First-principles data

| Formula | Space group | Theory | Result |
|---|---|---|---|
| ErPtBi | F-43m | r2SCAN | G-modulus 47.5 GPa; modulus of elasticity 123 GPa; Poisson's ratio 0.30; calculated density 12.9 g/cm³; bulk modulus −V(∂P/∂V) 102 GPa; universal elastic anisotropy index 0.00 |
| Mg<sub>2</sub>IrGa<sub>3</sub> | R-3m | r2SCAN | Re(ε) at 633 nm -2.9; ε<sub>2</sub> at 633 nm 24 |
| FeRh<sub>6</sub>Ga<sub>5</sub> | Cmmm | r2SCAN | average Bader volume of Fe 10.1 Å3; average Bader volume of Rh 16.3 Å3; average Bader volume of Ga 10.8 Å3 |
| BaMnSe<sub>3</sub> | P6<sub>3</sub>/mmc | r2SCAN+rVV10 | E<sub>f</sub> -1.35 eV per atom |
| YMgZn | P6<sub>3</sub>/mmc | r2SCAN | ε<sub>2</sub>^inter(3 eV) 17; ε<sub>2</sub>^inter(5 eV) 6.0 |
| ordered Cs<sub>1.5</sub>Rb<sub>0.5</sub>ThTe<sub>3</sub> | C2/m | r2SCAN+rVV10 | mean Bader effective charge Q<sub>B</sub> of Cs 0.77 e; mean Bader effective charge Q<sub>B</sub> of Rb 0.77 e; mean Bader effective charge Q<sub>B</sub> of Th 2.06 e; mean Bader effective charge Q<sub>B</sub> of Te -1.20 e |
| La<sub>2</sub>MoN<sub>3</sub> | Immm | r2SCAN | 5d orbital population per La atom (occupied states) 1.5; centroid of the occupied La 5d PDOS (E<sub>F</sub> = 0) -3.13 eV; 4f orbital population per La atom (occupied states) 0.2; centroid of the occupied La 4f PDOS (E<sub>F</sub> = 0) -2.47 eV; 4d orbital population per Mo atom (occupied states) 4.2; centroid of the occupied Mo 4d PDOS (E<sub>F</sub> = 0) -3.37 eV |
| La<sub>3</sub>Mo<sub>4</sub>O<sub>16</sub>F | P-1 | HSE06 | calculated band gap 5.09 eV |
| BaAu<sub>4</sub>Ga<sub>2</sub>Al | R-3m | r2SCAN | mean Bader effective charge Q<sub>B</sub> of Ba 1.31 e; mean Bader effective charge Q<sub>B</sub> of Au -1.04 e; mean Bader effective charge Q<sub>B</sub> of Ga 0.44 e; mean Bader effective charge Q<sub>B</sub> of Al 1.97 e |
| RbGa3(SeO3)2F6 | P63mc | r2SCAN | Pugh's ratio B/G 1.55; P-wave velocity V<sub>P</sub> 4.20 km s⁻¹; shear sound velocity 2.47 km s⁻¹; Debye-averaged speed of sound 2.74 km s⁻¹; Debye temperature T<sub>D</sub> 334 K; minimum lattice thermal conductivity 0.85 W/(m·K) |
| TiSe2 | R-3m | r2SCAN+rVV10 | ε<sub>2</sub>^inter(3 eV) 5.8; ε<sub>2</sub>^inter(5 eV) 8.6 |
| K<sub>2</sub>ThSe<sub>3</sub> | C2/m | r2SCAN+SOC | hole-band spin splitting 0.00 meV; valence-band spin-splitting coefficient α 0.00 eV Å; conduction-band spin splitting Δ<sub>c</sub> 0.00 meV; k-linear conduction-band spin-splitting coefficient 0.00 eV Å |
| RbHgAlF<sub>6</sub> | P312 | r2SCAN | V/N 17.6 Å³/atom |
| RbTl<sub>3</sub>I<sub>4</sub> | Cmmm | HSE06 | calculated direct band gap 2.93 eV; calculated band gap with SOC 2.44 eV; calculated minimum direct band gap with spin-orbit coupling 2.44 eV |
| Ti<sub>5</sub>Sn<sub>2</sub>Sb | Pbam | r2SCAN | magnetic moment 0.15 μB/atom |
| Li4SeS | P4/mmm | r2SCAN | V/N 16.6 Å³/atom |
| C<sub>10</sub>H<sub>8</sub>F<sub>6</sub>N<sub>8</sub>O | Cc | r2SCAN+rVV10 | calculated direct band gap 3.14 eV |
| Cs7Cu6F19 | P21/c | r2SCAN+U | convex hull distance ΔE<sub>hull</sub> 0.0 meV per atom; calculated density 4.92 g/cm³ |
| BiAuCl6 | P-1 | r2SCAN+rVV10 | pressure coefficient of the band gap dE_g/dP -40.9 meV/GPa; calculated bandgap volume deformation potential α<sub>V</sub> 0.63 eV; calculated logarithmic volume derivative of the minimum direct bandgap 0.51 eV; bulk modulus −V(∂P/∂V) 15.5 GPa |
| Pd<sub>8</sub>P<sub>2</sub>S | C2/m | r2SCAN | nearest-neighbour bond length d(Pd–P) 2.26 Å; nearest-neighbour bond length d(Pd–S) 2.48 Å |
| BaPd2O3 | I41/amd | r2SCAN | 5p orbital population per Ba atom (occupied states) 5.9; occupied Ba 5p band centre relative to the VBM -12.08 eV; 4d orbital population per Pd atom (occupied states) 8.6; occupied Pd 4d band centre relative to the VBM -2.41 eV; 2p orbital population per O atom (occupied states) 5.0; occupied O 2p band centre relative to the VBM -3.66 eV |
| CsTlSc<sub>2</sub>S<sub>4</sub> | P-6m2 | r2SCAN shifted to the HSE06 gap | index of refraction at 589 nm for light polarized perpendicular to the c-axis 2.68; refractive index n<sub>c</sub> at 589 nm 2.69 |
| GdYO<sub>2</sub>Se | P3m1 | r2SCAN | 2p orbital population per O atom (occupied states) 4.9; occupied O 2p band centre relative to the VBM -3.28 eV; 4p orbital population per Se atom (occupied states) 4.7; occupied Se 4p band centre relative to the VBM -1.76 eV |
| La4C5 | Pbam | r2SCAN | 5d orbital population per La atom (occupied states) 1.9; centroid of the occupied La 5d PDOS (E<sub>F</sub> = 0) -2.45 eV; 4f orbital population per La atom (occupied states) 0.2; centroid of the occupied La 4f PDOS (E<sub>F</sub> = 0) -2.16 eV; 2p orbital population per C atom (occupied states) 3.0; centroid of the occupied C 2p PDOS (E<sub>F</sub> = 0) -3.72 eV |